Computed values

Cs2Sn2O3 (Pnma) was studied in r2SCAN+rVV10, where its bulk modulus B equals 17 GPa.
hexagonal BaPb3O4 (P-62c) was studied in DFT (r2SCAN), where its bulk modulus B equals 32 GPa.
Dy3Co3Zn (Cmcm) was studied in r2SCAN+rVV10, where its bulk modulus B equals 90 GPa.
tetragonal Ba5GaI4 (I4/m) was studied in r2SCAN+rVV10, where its bulk modulus B equals 23 GPa.
Within DFT (r2SCAN), tetragonal MnGaAl (P4/nmm) is found to have a bulk modulus B of 89 GPa.
Pd3CuAl (Cmmm) was studied in DFT (r2SCAN), where its bulk modulus B equals 177 GPa.
Within r2SCAN+rVV10, monoclinic Sr2CuZn2 (C2/m) is found to have a bulk modulus B of 35 GPa.
Within DFT (r2SCAN), delafossite copper(I) ferrite is found to have a bulk modulus B of 160 GPa. Experimentally, it has a bulk modulus of 156 GPa (delafossite, powder, 3rd-order Birch-Murnaghan fit, high-pressure XRD).